DFT results

| compound | symmetry | functional | result | experiment |
|---|---|---|---|---|
| TiSBr | P3m1, No. 156 | r2SCAN+rVV10 | ρ_calc 4.02 g/cm³; energy of cohesion 4.63 eV/atom; total density of states (TDOS) at EF 0.423 per eV per atom | - |
| Rb₂AgFeF₆ | Fm3̄m, No. 225 | r2SCAN+U | ρ_calc 4.58 g/cm³; formation energy with respect to competing phases -16 meV per atom | - |
| RbAu₃O₂ | P3̄m1, No. 164 | GGA-PBE | ρ_calc 7.22 g/cm³; energy of cohesion 3.09 eV/atom | - |
| KNiO2 | I-42d | r²SCAN | ρ_calc 3.66 g/cm³; energy of cohesion 4.07 eV/atom | - |
| VBe₁₂ | I4/mmm, No. 139 | GGA-PBE | ρ_calc 2.45 g/cm³; formation energy with respect to competing phases -14 meV per atom; energy of cohesion 3.96 eV/atom; total density of states (TDOS) at EF 0.19 per eV per atom | density 2.35 g/cm³ |
| BaCa(CO₃)₂ | P2₁/m, No. 11 | r²SCAN | ρ_calc 3.70 g/cm³; formation energy with respect to competing phases -3 meV per atom; energy of cohesion 6.08 eV/atom | density 3.7 g/cm³ (barytocalcite) |
| Pb₃(IO₃)₂F₄ | C2/m, No. 12 | r2SCAN+rVV10 | ρ_calc 6.64 g/cm³; formation energy with respect to competing phases 58 meV per atom; energy of cohesion 3.57 eV/atom | - |
| GdMg7 | Im-3m | GGA-PBE | ρ_calc 2.77 g/cm³; formation energy with respect to competing phases 49 meV per atom; energy of cohesion 1.77 eV/atom; total density of states (TDOS) at EF 0.61 per eV per atom | - |
| SrMgSnF₆ | Cmc2₁, No. 36 | r2SCAN+rVV10 | ρ_calc 4.02 g/cm³; energy of cohesion 4.90 eV/atom | - |
| Au₃ZnAl₃ | R3c, No. 161 | GGA-PBE | ρ_calc 10.09 g/cm³; formation energy with respect to competing phases 79 meV per atom; energy of cohesion 3.22 eV/atom; total density of states (TDOS) at EF 0.24 per eV per atom | - |
| K₂Si₂O₅ | Cm, No. 8 | r²SCAN | ρ_calc 2.61 g/cm³; energy of cohesion 5.45 eV/atom | K2Si2O5 (orthorhombic): density 2.46 g/cm³ |
| YMn₃O₆ | Pmc2₁, No. 26 | r²SCAN | ρ_calc 5.62 g/cm³; energy of cohesion 5.60 eV/atom; total density of states (TDOS) at EF 0.17 per eV per atom | - |
| TiCrAs | P6̄2m, No. 189 | r2SCAN+rVV10 | ρ_calc 6.56 g/cm³; energy of cohesion 4.55 eV/atom; total density of states (TDOS) at EF 0.614 per eV per atom | - |
| Cs₂CoO₃ | Cmcm, No. 63 | GGA-PBE | ρ_calc 4.47 g/cm³; formation energy with respect to competing phases 14 meV per atom; energy of cohesion 3.88 eV/atom | - |
| Na₂(HSO₄)₂·H₂O | P1, No. 1 | r2SCAN+rVV10 | ρ_calc 2.29 g/cm³; formation energy with respect to competing phases 42 meV per atom; energy of cohesion 4.06 eV/atom | - |
| CsLu₂F₇ | Cmmm, No. 65 | GGA-PBE | ρ_calc 5.82 g/cm³; formation energy with respect to competing phases -16 meV per atom; energy of cohesion 5.54 eV/atom | - |